{"formula": "strontium peroxide (SrO2)", "sg": "Immm", "xc": "r2SCAN", "energy relative to the C2/c structure [meV/atom]": 17.12}